When zinc replacing copper in cubic Ti4Cu2O (space group Fd-3m, No. 227) (sublattice concentration 1/8) is calculated with r²SCAN+rVV10, the electronic DOS in a window of about ±0.4 eV centered on the Fermi energy is 0.648 states/eV per atom, the electron spin polarization in an energy window around EF is -18.51 %, the net spin magnetic moment per cell is 7.075 Bohr magnetons and the max. atomic spin moment ms is 0.469 Bohr magnetons. We ran optPBE-vdW on tungsten replacing copper in cubic Cu3AsS4 (space group P-43m, No. 215) (sublattice concentration 1/12) and found that its electronic DOS in a window of about ±0.4 eV centered on the Fermi energy is 0.332 states/eV per atom. When tetragonal RhPt8 (space group I4/mmm, No. 139) is calculated with DFT (r2SCAN), the electronic DOS in a window of about ±0.4 eV centered on the Fermi energy is 1.538 states/eV per atom. When As substituting for Ge (site 6 of 8) in SnGe2 (space group Cm) (1 in 24) is calculated with hybrid DFT (HSE06), the electronic DOS in a window of about ±0.4 eV centered on the Fermi energy is 0.133 states/eV per atom.